| Crystal | Space group | System | experiment | Functional | Remark | Result |
|---|---|---|---|---|---|---|
| N$_{2}$Sc$_{8}$Si$_{3}$Sn | Amm2, orthorhombic | - | - | PET-OMat-S (machine-learned potential) | without LO-TO splitting | maximum zone-center phonon frequency (no LO-TO splitting) 576 cm-1 |
| GaPSi | R3m, rhombohedral | - | - | PBEsol | - | bulk modulus 86 GPa |
| AsClS | P$\bar{1}$, triclinic | - | - | rVV10 | - | bulk modulus 16 GPa |
| CoCu$_{5}$Ni$_{6}$ | Immm, orthorhombic | - | - | TM | doubtful: it includes the strain energy of another functional's geometry | formation energy per atom 0.05 eV/atom |
| Ge$_{3}$Mo$_{5}$ | I4/mcm, tetragonal | [001] axis strained uniaxially by -0.75% | unstrained Ge3Mo5 (W5Si3 type, I4/mcm): a = 9.837, c = 4.973 Å | r²SCAN | - | a 9.865 angstrom; length of lattice vector c 4.921 angstrom; crystallographic density D$_{x}$ 9.675 g/cm^3; average nearest-neighbor distance 2.552 angstrom; minimum distance from Ge to its nearest neighbors 2.461 angstrom; maximum first-shell bond length around germanium 2.804 angstrom |
| HfZrIr2Co2In2 | P-4m2 | -1.6% biaxial strain in the (001) plane | - | HSE03 | - | total magnetic moment per atom 0.26 Bohr magnetons per atom |
| Ta3NbSn2S12 | P1 | - | - | MACE-MPA-0 (machine-learned potential) | - | arithmetic mean of the Voigt and Reuss shear moduli 12.98 GPa; E$_{VRH}$ 31.83 GPa; Voigt-Reuss-Hill Poisson ratio ν$_{VRH}$ 0.226; polycrystalline longitudinal elastic wave velocity v$_{l}$ 2.747 km s⁻¹; v$_{t}$ (polycrystal) 1.634 km s⁻¹; Debye temperature (elastic) 187.1 K |
| ScIrCoSi | F-43m | - | - | PBEsol | - | Debye temperature (elastic) 377.3 K |
| C5H6N2O5 | P-1 | at 2 GPa | - | evGW0@r2SCAN | - | computed band gap E$_{g}$ 5.12 eV |
| SeTe$_{2}$Zn$_{3}$ | C222, orthorhombic | - | - | HSE06 | - | computed min. direct gap 1.247 eV |
| KGeVCl6 | C2 | spins up-up-down-down | - | LDA+U | - | max. atomic spin moment m$_{s}$ 1.991 μB |
| GaNi$_{3}$ | I4/mmm, tetragonal | [110] axis strained uniaxially by -1.5% | unstrained GaNi3 (Cu3Au type, Pm-3m): band gap 0 eV (a metal, no gap) | HSE06 | - | computed band gap E$_{g}$ 0.00 eV |